| crystal | symmetry | method | lowest optical phonon at the zone centre (negative if imaginary) [cm⁻¹] |
|---|---|---|---|
| Ca₂MgSbBi | #36 | DFT-PBEsol | 44.40 |